DFT results

rev-vdW-DF2 run on MeOH adsorbed on bare NiAl(110), coverage 1.08 per nm², intact finished: shortest O-Al bond length between adsorbate and surface = 2.03 Å
rev-vdW-DF2 run on CF₂C(O)CHC(CF₃)O(ads) on Al-terminated CuAl₂(001), θ phase finished: minimum adsorbate–surface O–Al distance = 1.85 Å, minimum adsorbate–surface C–Al distance = 2.10 Å, longest O-C bond length in the adsorbate = 1.51 Å, longest carbon-carbon bond length in the adsorbate = 1.51 Å, longest C-F bond length in the adsorbate = 1.39 Å